AgBiF$_{4}$ [P4/mmm, tetragonal] | DFT (PBEsol) | Voigt–Reuss–Hill shear modulus 23.57 GPa | E$_{VRH}$ 64.39 GPa | elastic tensor component C$_{11}$ 136.8 GPa | elastic tensor component C$_{12}$ 69.55 GPa | elastic tensor component C$_{13}$ 53.56 GPa
Li$_{2}$ZnSi [F$\bar{4}$3m, cubic] | SevenNet-l3i5 (machine-learned potential) | Voigt–Reuss–Hill shear modulus 21.75 GPa | E$_{VRH}$ 57.74 GPa | elastic tensor component C$_{11}$ 68.87 GPa | elastic tensor component C$_{12}$ 49.28 GPa | elastic tensor component C$_{44}$ 36.79 GPa | ν$_{H}$ 0.328
Cs4Rb4Te3Se [I4mm] | r2SCAN meta-GGA | Voigt–Reuss–Hill shear modulus 4.82 GPa | E$_{VRH}$ 12.79 GPa | formation energy referenced to the P4/nmm phases of CsRbTe and CsRbSe 4.352 meV per atom | ν$_{H}$ 0.326 | longitudinal sound speed in the polycrystalline material 2.326 km/s | shear sound speed (polycrystalline) 1.183 km/s
Ir$_{3}$RhAl$_{4}$ [I4/mmm, tetragonal] | PET-OMAD-S (machine-learned potential) | Voigt–Reuss–Hill shear modulus 109.8 GPa | E$_{VRH}$ 282.0 GPa | elastic tensor component C$_{11}$ 375.3 GPa | elastic tensor component C$_{12}$ 120.2 GPa | elastic tensor component C$_{13}$ 159.3 GPa | elastic tensor component C$_{33}$ 335.9 GPa
CsRbH$_{2}$Br$_{4}$ [I422, tetragonal] | HSE06 hybrid DFT | Voigt–Reuss–Hill shear modulus 4.56 GPa | E$_{VRH}$ 11.84 GPa | elastic tensor component C$_{11}$ 16.09 GPa | elastic tensor component C$_{12}$ 10.02 GPa | elastic tensor component C$_{13}$ 5.67 GPa | elastic tensor component C$_{33}$ 14.11 GPa
Cu$_{2}$ZnHg$_{3}$B$_{2}$Se$_{8}$ [C2, monoclinic] | MACE-MPA-0 (machine-learned potential) | Voigt–Reuss–Hill shear modulus 20.60 GPa | E$_{VRH}$ 55.37 GPa | ω$_{max}$(Γ) of the simulation cell 498.1 1/cm | formation energy referenced to the I$\bar{4}$ phases of CuHg$_{2}$BSe$_{4}$ and CuZn$_{2}$BSe$_{4}$ -0.589 meV per atom | ν$_{H}$ 0.344 | longitudinal sound speed in the polycrystalline material 3.615 km/s
Li$_{3}$AlGa$_{2}$O$_{6}$ [Cm, monoclinic] | DFT (PBEsol) | Voigt–Reuss–Hill shear modulus 40.93 GPa | E$_{VRH}$ 106.3 GPa | ω$_{max}$(Γ) of the simulation cell 855.5 1/cm | formation energy referenced to the R3m phases of LiAlO$_{2}$ and LiGaO$_{2}$ -1.609 meV per atom | ν$_{H}$ 0.298 | longitudinal sound speed in the polycrystalline material 6.192 km/s
CaLa$_{5}$Au$_{6}$ [Immm, orthorhombic] | MACE-MPA-0 (machine-learned potential) | Voigt–Reuss–Hill shear modulus 18.78 GPa | E$_{VRH}$ 50.92 GPa | ν$_{H}$ 0.355 | longitudinal sound speed in the polycrystalline material 2.901 km/s | shear sound speed (polycrystalline) 1.374 km/s | Debye temperature (elastic) 154.1 K
antiperovskite Cr$_{3}$NAs | PET-OMat-S (machine-learned potential) | Voigt–Reuss–Hill shear modulus 83.18 GPa | E$_{VRH}$ 217.0 GPa | elastic tensor component C$_{11}$ 329.7 GPa | elastic tensor component C$_{12}$ 111.2 GPa | elastic tensor component C$_{13}$ 118.5 GPa | elastic tensor component C$_{33}$ 308.7 GPa
In$_{2}$Al$_{3}$Ga$_{3}$Te$_{4}$S$_{4}$ [Cm, monoclinic] | PET-OMAD-S+D3(BJ) (machine-learned potential) | Voigt–Reuss–Hill shear modulus 18.75 GPa | E$_{VRH}$ 48.22 GPa | ω$_{max}$(Γ) of the simulation cell 392.5 1/cm | formation energy referenced to the P3m1 phases of InGa$_{3}$Te$_{2}$S$_{2}$ and InAl$_{3}$Te$_{2}$S$_{2}$ -11.09 meV per atom | ν$_{H}$ 0.286
CaOBr [C2/m, monoclinic] | MACE-MPA-0+D3(BJ) (machine-learned potential) | Voigt–Reuss–Hill shear modulus 11.03 GPa | E$_{VRH}$ 28.07 GPa | ν$_{H}$ 0.273
Ti$_{3}$Mo$_{2}$Co [P4/mmm, tetragonal] | MACE-MPA-0 (machine-learned potential) | Voigt–Reuss–Hill shear modulus 29.35 GPa | E$_{VRH}$ 82.60 GPa | elastic tensor component C$_{11}$ 206.2 GPa | elastic tensor component C$_{12}$ 116.1 GPa | elastic tensor component C$_{13}$ 112.9 GPa | elastic tensor component C$_{33}$ 243.7 GPa
KNaLiRhH$_{6}$ [F$\bar{4}$3m, cubic] | r2SCAN meta-GGA | Voigt–Reuss–Hill shear modulus 25.15 GPa | E$_{VRH}$ 61.80 GPa | ω$_{max}$(Γ) of the simulation cell 1874 1/cm | formation energy referenced to the Fm$\bar{3}$m phases of Na$_{2}$LiRhH$_{6}$ and K$_{2}$LiRhH$_{6}$ 15.54 meV per atom | ν$_{H}$ 0.229 | longitudinal sound speed in the polycrystalline material 5.077 km/s
Hf3TaNi2 [Fmm2] | SevenNet-l3i5 (machine-learned potential) | Voigt–Reuss–Hill shear modulus 29.57 GPa | E$_{VRH}$ 83.58 GPa | ν$_{H}$ 0.413 | longitudinal sound speed in the polycrystalline material 3.872 km/s | shear sound speed (polycrystalline) 1.488 km/s | Debye temperature (elastic) 194.3 K
TiCr$_{5}$Si$_{2}$ [P$\bar{4}$m2, tetragonal] | MACE-MPA-0 (machine-learned potential) | Voigt–Reuss–Hill shear modulus 121.8 GPa | E$_{VRH}$ 308.3 GPa | ω$_{max}$(Γ) of the simulation cell 334.7 1/cm | formation energy referenced to the Pm$\bar{3}$n phases of Ti$_{3}$Si and Cr$_{3}$Si -21.43 meV per atom | ν$_{H}$ 0.266 | longitudinal sound speed in the polycrystalline material 7.782 km/s
CdHg$_{3}$S$_{2}$SeTe [Amm2, orthorhombic] | Stillinger-Weber (force field) | Voigt–Reuss–Hill shear modulus 21.53 GPa | E$_{VRH}$ 57.14 GPa | ω$_{max}$(Γ) of the simulation cell 342.9 1/cm | formation energy referenced to the Amm2 phases of Cd$_{4}$S$_{2}$SeTe and Hg$_{4}$S$_{2}$SeTe 10.73 meV per atom | ν$_{H}$ 0.327 | longitudinal sound speed in the polycrystalline material 3.374 km/s
K$_{4}$NaLiB$_{2}$P$_{4}$ [Cm, monoclinic] | MACE-MPA-0 (machine-learned potential) | Voigt–Reuss–Hill shear modulus 10.39 GPa | E$_{VRH}$ 27.10 GPa | ω$_{max}$(Γ) of the simulation cell 1092 1/cm | formation energy referenced to the C2/m phases of K$_{2}$NaBP$_{2}$ and K$_{2}$LiBP$_{2}$ 4.189 meV per atom | ν$_{H}$ 0.304 | longitudinal sound speed in the polycrystalline material 4.532 km/s
Au$_{4}$Cu$_{2}$Zn$_{3}$ [C2/m, monoclinic] | PET-MAD-S 1.6 (machine-learned potential) | Voigt–Reuss–Hill shear modulus 25.37 GPa | E$_{VRH}$ 70.93 GPa | ν$_{H}$ 0.398 | longitudinal sound speed in the polycrystalline material 3.317 km/s | shear sound speed (polycrystalline) 1.367 km/s | Debye temperature (elastic) 186.3 K
PdZrAs2 [P4/nmm] | PET-OMAD-S (machine-learned potential) | Voigt–Reuss–Hill shear modulus 52.81 GPa | E$_{VRH}$ 139.7 GPa | elastic tensor component C$_{11}$ 190.6 GPa | elastic tensor component C$_{12}$ 122.4 GPa | elastic tensor component C$_{13}$ 94.63 GPa | elastic tensor component C$_{33}$ 181.0 GPa
Nb$_{4}$W$_{3}$Mo$_{4}$ [C2/m, monoclinic] | PET-OMAD-S (machine-learned potential) | Voigt–Reuss–Hill shear modulus 77.68 GPa | E$_{VRH}$ 209.2 GPa | ν$_{H}$ 0.347 | longitudinal sound speed in the polycrystalline material 5.205 km/s | shear sound speed (polycrystalline) 2.521 km/s | Debye temperature (elastic) 333.7 K
Sc$_{5}$Bi$_{2}$Sb$_{2}$Te [C2/m, monoclinic] | MACE-MPA-0 (machine-learned potential) | Voigt–Reuss–Hill shear modulus 39.13 GPa | E$_{VRH}$ 96.95 GPa | ω$_{max}$(Γ) of the simulation cell 193.7 1/cm | formation energy referenced to the I4/m phases of Sc$_{5}$Bi$_{4}$Te and Sc$_{5}$Sb$_{4}$Te 1.178 meV per atom | ν$_{H}$ 0.239 | longitudinal sound speed in the polycrystalline material 4.221 km/s
TaCu$_{2}$ [P6/mmm, hexagonal] | PET-OMat-S (machine-learned potential) | Voigt–Reuss–Hill shear modulus 88.61 GPa | E$_{VRH}$ 226.4 GPa | elastic tensor component C$_{11}$ 311.6 GPa | elastic tensor component C$_{12}$ 122.4 GPa | elastic tensor component C$_{13}$ 60.41 GPa | elastic tensor component C$_{33}$ 417.8 GPa
MgNiO$_{3}$ [R$\bar{3}$, rhombohedral] | DFT (PBEsol) | Voigt–Reuss–Hill shear modulus 89.98 GPa | E$_{VRH}$ 231.4 GPa | elastic tensor component C$_{11}$ 317.8 GPa | elastic tensor component C$_{12}$ 138.3 GPa | elastic tensor component C$_{13}$ 115.9 GPa | elastic tensor component C$_{33}$ 259.0 GPa
NaMg2AlSe4 [I-42m] | DFT (PBEsol) | Voigt–Reuss–Hill shear modulus 11.37 GPa | E$_{VRH}$ 31.07 GPa | elastic tensor component C$_{11}$ 66.20 GPa | elastic tensor component C$_{12}$ 35.15 GPa | elastic tensor component C$_{13}$ 37.34 GPa